r²SCAN+U gives ordered inverse spinel Mg₂MnO₄ an average second-order on-site IFC of Mg atoms of 196 N/m, an average second-order on-site IFC of Mn atoms of 489 N/m and an average second-order on-site IFC of O atoms of 238 N/m.

r²SCAN predicts that Ca2Ga2SiO6(OH)2 (space group I-42m) (remark: signs depend on the cell's orientation) has an electronic term of the EO tensor element r63 of 0.39 pm/V and an electronic term of the EO tensor element r41 of 0.39 pm/V.

r²SCAN+U gives NdCrO₄ (space group I4₁/amd, #141) a Cr–O nearest-neighbor distance of 1.70 Å and a Nd–O nearest-neighbor distance of 2.42 Å.

r²SCAN gives Nb2Rh2InSb (space group I-42d) a static relative permittivity of 32.6.

r²SCAN+rVV10 predicts that MgSnAsP (space group Cc, #9) (temperature: 300 K) has an upper cut-off frequency enclosing 50% of the integrated spectral thermal conductivity κ(ω) for 100 nm grains of 56 cm-1 and an upper cut-off frequency enclosing 90% of the integrated spectral thermal conductivity κ(ω) for 100 nm grains of 148 cm-1.

r²SCAN gives MoCo₂B₄ (space group Immm, #71) an Eliashberg coupling constant λ of 0.18, a relative contribution of the three lowest phonon branches to λ of 27 %, a critical temperature for superconductivity of 0.00 K, an anisotropic superconducting transition temperature of 0.00 K, an electronic specific heat coefficient γ including electron-phonon enhancement of 4.9 mJ/(K² mol of formula units) and a density of states at the Fermi level for both spins of 0.25 per eV per atom.

r²SCAN gives Ti 2p core-level photoemission in D024 TiPd₃ (space group P6₃/mmc, #194) (reference: titanium, in space group 194) an EB referred to the Fermi level of 455.15 eV, a shift in binding energy of 1.35 eV, an initial-state contribution to the core-level shift of 1.54 eV and a final-state relaxation component of ΔBE of -0.18 eV.

HSE06 + SOC predicts that p-type conduction in pyrochlore In₂Ge₂O₇ has a Seebeck coefficient at 300 K and a carrier concentration of 1e+18 cm⁻³ of 806 uV/K, a Seebeck coefficient at 300 K and a carrier concentration of 1e+19 cm⁻³ of 608 uV/K, a Seebeck coefficient at 300 K and a carrier concentration of 1e+20 cm⁻³ of 410 uV/K and a Seebeck coefficient at 300 K and a carrier concentration of 1e+21 cm⁻³ of 214 uV/K.